Calculated properties

[r2SCAN on HSE06 geometries] monoclinic HfO2 (#14), pair made of fluorine replacing oxygen and the fluorine interstitial (F_O–F_i), charge -1, spin 1/2, on the O site with 3 Hf at a mean 2.08 Å, about C1 symmetry, nucleus: Hf with 7 O at 2.05 to 2.26 Å, 3.42 Å from the atom with the most spin (remark: hardly checked against measurements for such a metal; the orbital term is left out, and may be large; the isotropic part lacks core polarization): A_iso(¹⁷⁷Hf) = 19.3 MHz, ¹⁷⁷Hf dipolar HFC A_dip (A∥ = A_iso + 2A_dip) = -0.53 MHz